Calculated properties

compound  theory  remark  E$_{segr}$ vs the solute in its ground-state site in bulk W (<0 = bound) [eV]
C diffusion along the Σ9 (114)[1-10] symmetric tilt grain boundary in bcc W  DFT-PBEsol  the same calculation in r2SCAN missed its lab check  -3.18